First-principles data

Formula, Space group, Theory, Result
YInO2F2, P21, hybrid DFT (HSE06), computed least direct gap 4.21 eV
MnAu₃, "Pm3̄m, No. 221", DFT (r2SCAN), shear modulus 25 GPa; Young's modulus 69 GPa
Ag₂NbSbO₆, "R3, No. 146", DFT (r2SCAN), formation energy -1.6 eV/atom
Ba₃In₂Te₄, "P3̄m1, No. 164", DFT (r2SCAN), net magnetic moment 0.0 μB/atom